K3Cr(OH)6 (space group R-3c) by r2SCAN+U => B/G 1.98, P-wave velocity VP 4.65 km s⁻¹, transverse speed of sound 2.55 km s⁻¹, average elastic wave velocity vm 2.85 km s⁻¹, Debye characteristic temperature 377 K, theoretical minimum κL 1.1 W m⁻¹ K⁻¹
NiAs-type BeTe by r²SCAN (remark: metallic, and in good metals electrons carry most of the heat) => B/G 4.73, P-wave velocity VP 3.90 km s⁻¹, transverse speed of sound 1.58 km s⁻¹, average elastic wave velocity vm 1.79 km s⁻¹, Debye characteristic temperature 199 K, theoretical minimum κL 0.54 W m⁻¹ K⁻¹
Zr10CoSb5 (space group I422) by r²SCAN (remark: metallic, and in good metals electrons carry most of the heat) => B/G 1.96, P-wave velocity VP 5.12 km s⁻¹, transverse speed of sound 2.82 km s⁻¹, average elastic wave velocity vm 3.15 km s⁻¹, Debye characteristic temperature 337 K, theoretical minimum κL 0.77 W m⁻¹ K⁻¹
La4Mg7Si6 (space group C2/m) by r²SCAN (remark: metallic, and in good metals electrons carry most of the heat) => B/G 1.34, P-wave velocity VP 5.80 km s⁻¹, transverse speed of sound 3.55 km s⁻¹, average elastic wave velocity vm 3.92 km s⁻¹, Debye characteristic temperature 408 K, theoretical minimum κL 0.88 W m⁻¹ K⁻¹
CaCuCrS3 (space group P21/m) by r²SCAN => B/G 1.84, P-wave velocity VP 5.61 km s⁻¹, transverse speed of sound 3.15 km s⁻¹, average elastic wave velocity vm 3.51 km s⁻¹, Debye characteristic temperature 399 K, theoretical minimum κL 0.97 W m⁻¹ K⁻¹
K2Se3 (space group Cmc21) by r2SCAN+rVV10 => B/G 1.65, P-wave velocity VP 3.21 km s⁻¹, transverse speed of sound 1.86 km s⁻¹, average elastic wave velocity vm 2.06 km s⁻¹, Debye characteristic temperature 198 K, theoretical minimum κL 0.40 W m⁻¹ K⁻¹
(C2H10N2)Br2 (space group C2/m) by r2SCAN+rVV10 => B/G 2.23, P-wave velocity VP 3.72 km s⁻¹, transverse speed of sound 1.97 km s⁻¹, average elastic wave velocity vm 2.20 km s⁻¹, Debye characteristic temperature 300 K, theoretical minimum κL 0.89 W m⁻¹ K⁻¹
HfGaSi (space group Cmcm) by r²SCAN (remark: metallic, and in good metals electrons carry most of the heat) => B/G 1.47, P-wave velocity VP 5.16 km s⁻¹, transverse speed of sound 3.08 km s⁻¹, average elastic wave velocity vm 3.41 km s⁻¹, Debye characteristic temperature 396 K, theoretical minimum κL 0.96 W m⁻¹ K⁻¹
Ag4(SO4)Te (space group P213) by r²SCAN => B/G 2.75, P-wave velocity VP 3.16 km s⁻¹, transverse speed of sound 1.56 km s⁻¹, average elastic wave velocity vm 1.76 km s⁻¹, Debye characteristic temperature 205 K, theoretical minimum κL 0.54 W m⁻¹ K⁻¹
delafossite AgRhO2 (space group R-3m) by r²SCAN => B/G 4.19, P-wave velocity VP 5.23 km s⁻¹, transverse speed of sound 2.23 km s⁻¹, average elastic wave velocity vm 2.52 km s⁻¹, Debye characteristic temperature 321 K, theoretical minimum κL 0.99 W m⁻¹ K⁻¹
YBi2ScO6 (space group R3) by r²SCAN => B/G 2.20, P-wave velocity VP 3.81 km s⁻¹, transverse speed of sound 2.03 km s⁻¹, average elastic wave velocity vm 2.27 km s⁻¹, Debye characteristic temperature 274 K, theoretical minimum κL 0.72 W m⁻¹ K⁻¹
Ti2VS6 (space group P-1) by r2SCAN+rVV10 => B/G 1.40, P-wave velocity VP 4.89 km s⁻¹, transverse speed of sound 2.96 km s⁻¹, average elastic wave velocity vm 3.27 km s⁻¹, Debye characteristic temperature 366 K, theoretical minimum κL 0.85 W m⁻¹ K⁻¹
Ag5BiO4 (space group P21/c) by r²SCAN => B/G 4.63, P-wave velocity VP 3.08 km s⁻¹, transverse speed of sound 1.26 km s⁻¹, average elastic wave velocity vm 1.43 km s⁻¹, Debye characteristic temperature 167 K, theoretical minimum κL 0.48 W m⁻¹ K⁻¹
Pd2AgAl8 (space group C2/m) by r²SCAN (remark: metallic, and in good metals electrons carry most of the heat) => B/G 1.98, P-wave velocity VP 6.09 km s⁻¹, transverse speed of sound 3.34 km s⁻¹, average elastic wave velocity vm 3.73 km s⁻¹, Debye characteristic temperature 440 K, theoretical minimum κL 1.1 W m⁻¹ K⁻¹
Sr6HoSc(BO3)6 (space group R-3) by r²SCAN => B/G 1.72, P-wave velocity VP 5.61 km s⁻¹, transverse speed of sound 3.21 km s⁻¹, average elastic wave velocity vm 3.57 km s⁻¹, Debye characteristic temperature 457 K, theoretical minimum κL 1.2 W m⁻¹ K⁻¹
RhInGa (space group Pnma) by r²SCAN (remark: metallic, and in good metals electrons carry most of the heat) => B/G 2.61, P-wave velocity VP 4.63 km s⁻¹, transverse speed of sound 2.33 km s⁻¹, average elastic wave velocity vm 2.61 km s⁻¹, Debye characteristic temperature 304 K, theoretical minimum κL 0.79 W m⁻¹ K⁻¹
Y2ZnGe2 (space group C2/m) by r²SCAN (remark: metallic, and in good metals electrons carry most of the heat) => B/G 1.57, P-wave velocity VP 4.99 km s⁻¹, transverse speed of sound 2.93 km s⁻¹, average elastic wave velocity vm 3.24 km s⁻¹, Debye characteristic temperature 350 K, theoretical minimum κL 0.79 W m⁻¹ K⁻¹
BaGeN2 (space group Cmce) by r²SCAN => B/G 3.40, P-wave velocity VP 4.74 km s⁻¹, transverse speed of sound 2.18 km s⁻¹, average elastic wave velocity vm 2.46 km s⁻¹, Debye characteristic temperature 287 K, theoretical minimum κL 0.78 W m⁻¹ K⁻¹
GdAg2Si2 (space group I4/mmm) by r²SCAN (remark: metallic, and in good metals electrons carry most of the heat) => B/G 1.75, P-wave velocity VP 4.89 km s⁻¹, transverse speed of sound 2.78 km s⁻¹, average elastic wave velocity vm 3.09 km s⁻¹, Debye characteristic temperature 348 K, theoretical minimum κL 0.83 W m⁻¹ K⁻¹
Hf3Rh2Zn3 (space group P-62m) by r²SCAN (remark: metallic, and in good metals electrons carry most of the heat) => B/G 3.08, P-wave velocity VP 4.15 km s⁻¹, transverse speed of sound 1.97 km s⁻¹, average elastic wave velocity vm 2.22 km s⁻¹, Debye characteristic temperature 255 K, theoretical minimum κL 0.67 W m⁻¹ K⁻¹
Pr3Mn4Sn4 (space group Immm) by r²SCAN (remark: metallic, and in good metals electrons carry most of the heat) => B/G 1.51, P-wave velocity VP 4.31 km s⁻¹, transverse speed of sound 2.55 km s⁻¹, average elastic wave velocity vm 2.83 km s⁻¹, Debye characteristic temperature 291 K, theoretical minimum κL 0.63 W m⁻¹ K⁻¹
CaZnFe(AsO4)2(O2) (space group P-1) by r2SCAN+U => B/G 1.86, P-wave velocity VP 5.29 km s⁻¹, transverse speed of sound 2.96 km s⁻¹, average elastic wave velocity vm 3.30 km s⁻¹, Debye characteristic temperature 425 K, theoretical minimum κL 1.2 W m⁻¹ K⁻¹
Ca2MnF6 (space group P42/mnm) by r2SCAN+U => B/G 3.09, P-wave velocity VP 6.05 km s⁻¹, transverse speed of sound 2.88 km s⁻¹, average elastic wave velocity vm 3.24 km s⁻¹, Debye characteristic temperature 391 K, theoretical minimum κL 1.1 W m⁻¹ K⁻¹
Sr2IrSi3 (space group Fmmm) by r²SCAN (remark: metallic, and in good metals electrons carry most of the heat) => B/G 1.57, P-wave velocity VP 4.88 km s⁻¹, transverse speed of sound 2.87 km s⁻¹, average elastic wave velocity vm 3.18 km s⁻¹, Debye characteristic temperature 331 K, theoretical minimum κL 0.73 W m⁻¹ K⁻¹
ordered Mg0.2Cd0.8S (space group R3m) by r2SCAN+rVV10 => B/G 3.72, P-wave velocity VP 4.44 km s⁻¹, transverse speed of sound 1.98 km s⁻¹, average elastic wave velocity vm 2.23 km s⁻¹, Debye characteristic temperature 229 K, theoretical minimum κL 0.55 W m⁻¹ K⁻¹
Ba2Zn3AlGe4 (space group P-4m2) by r²SCAN (remark: metallic, and in good metals electrons carry most of the heat) => B/G 1.48, P-wave velocity VP 4.39 km s⁻¹, transverse speed of sound 2.61 km s⁻¹, average elastic wave velocity vm 2.89 km s⁻¹, Debye characteristic temperature 308 K, theoretical minimum κL 0.69 W m⁻¹ K⁻¹
ordered Hf0.75Zr0.25Fe (space group P4/mmm) by r²SCAN (remark: metallic, and in good metals electrons carry most of the heat) => B/G 1.90, P-wave velocity VP 4.69 km s⁻¹, transverse speed of sound 2.61 km s⁻¹, average elastic wave velocity vm 2.90 km s⁻¹, Debye characteristic temperature 346 K, theoretical minimum κL 0.88 W m⁻¹ K⁻¹
C7H6Br2N4Zn (space group P21/c) by r2SCAN+rVV10 => B/G 2.30, P-wave velocity VP 3.27 km s⁻¹, transverse speed of sound 1.72 km s⁻¹, average elastic wave velocity vm 1.92 km s⁻¹, Debye characteristic temperature 245 K, theoretical minimum κL 0.69 W m⁻¹ K⁻¹
Ba5Ca (space group C2/m) by r²SCAN (remark: metallic, and in good metals electrons carry most of the heat) => B/G 1.72, P-wave velocity VP 2.27 km s⁻¹, transverse speed of sound 1.30 km s⁻¹, average elastic wave velocity vm 1.45 km s⁻¹, Debye characteristic temperature 108 K, theoretical minimum κL 0.17 W m⁻¹ K⁻¹
Sc3TaPd12 (space group P4/mmm) by r²SCAN (remark: metallic, and in good metals electrons carry most of the heat) => B/G 2.13, P-wave velocity VP 5.14 km s⁻¹, transverse speed of sound 2.76 km s⁻¹, average elastic wave velocity vm 3.09 km s⁻¹, Debye characteristic temperature 368 K, theoretical minimum κL 0.95 W m⁻¹ K⁻¹
SrFe(SeO4)2 (space group P-1) by r2SCAN+U => B/G 1.98, P-wave velocity VP 4.66 km s⁻¹, transverse speed of sound 2.56 km s⁻¹, average elastic wave velocity vm 2.86 km s⁻¹, Debye characteristic temperature 362 K, theoretical minimum κL 0.98 W m⁻¹ K⁻¹
Mn2AlSi (space group Pmmm) by r²SCAN (remark: metallic, and in good metals electrons carry most of the heat) => B/G 1.36, P-wave velocity VP 6.56 km s⁻¹, transverse speed of sound 4.00 km s⁻¹, average elastic wave velocity vm 4.41 km s⁻¹, Debye characteristic temperature 559 K, theoretical minimum κL 1.5 W m⁻¹ K⁻¹